Mg9Si5 (P63/m), Al substituting for Mg (11-fold site), 1 in 18 / DFT-PBEsol / substitution energy E_sub 0.75 eV